- Zr4Hf8MgLi3N16 [C2/m]: r2SCAN, for the best-conducting or the mean polarisation first plasmon energy Ep (best-conducting or mean polarisation) 1.94 eV
- Zr2Al5Si [P-4m2]: r²SCAN compression modulus 114 GPa
- MgP2 [Pna21]: r²SCAN modulus of rigidity (G) 25 GPa, Young's modulus E 65 GPa
- Zr4BeB7 [P-6m2]: r²SCAN mean atomic volume 10.6 Å³ per atom
- HfAlBO5 [C2/c]: r²SCAN computed energy band gap 4.58 eV
- Ni5Ge4O13 [C2]: r2SCAN+U density 5.26 g/cm³
- NiSiO3 [R-3], temperature: 300, grain: 20: r2SCAN+U (remark: without scattering by spins) maximum directional κL at room temperature from the r2SCAN+U phonon Boltzmann transport equation 24.30 W/mK, average lattice thermal conductivity of the isotopically pure crystal at room temperature (BTE, r2SCAN+U) 23.87 W/mK, κph,a (300 K, r2SCAN+U BTE) 24.30 W/mK, lattice contribution to the thermal conductivity along b at room temperature (Peierls–Boltzmann equation, r2SCAN with a Hubbard U correction) 24.30 W/mK, κL along c at room temperature (r2SCAN+U, phonon BTE) 21.43 W/mK
- Sc2OS [P-3m1]: r²SCAN computed energy band gap 0.00 eV
- (110) Al2Ga3La3O12 surface [Ia-3d]: r²SCAN ionisation energy 6.25 eV
- Pt3B2S6 [P6/m]: HSE computed energy band gap 1.26 eV
- Al3Ti [I4/mmm]: r²SCAN mean atomic volume 15.6 Å³ per atom
- OsAlP [Aea2]: HSE06 with spin-orbit coupling HSE06 spin splitting at the conduction band minimum 4 meV, linear spin-splitting coefficient at the conduction band minimum (HSE06) 0.24 eV Å, Rashba contribution to the spin texture at the conduction band edge (HSE06) 13 %, uniaxial spin fraction at the CB edge (HSE06) 84 %, overall uniaxial spin fraction at the conduction band minimum in HSE06 83 %, valence-band-edge valley splitting calculated with HSE06 0.000 meV
- Ir3VTaMgSb3 [Cm]: r²SCAN modulus of rigidity (G) 69 GPa, Young's modulus E 182 GPa
- (210) BiNaSe2 surface [Fd-3m]: r2SCAN+rVV10 surface energy γ 0.49 J/m^2
- Fe7O12 [R3]: r²SCAN computed energy band gap 0.00 eV
- PdBr2 [Pnnm]: r²SCAN computed energy band gap 0.77 eV